| compound | symmetry | theory | remark | net spin moment [Bohr magnetons per atom] |
|---|---|---|---|---|
| α-NaVO2 | - | HSE06 | not the ground state | 0.50 |
| orthorhombic FeCo2Pt | Pmm2, orthorhombic | PBEsol | - | 1.56 |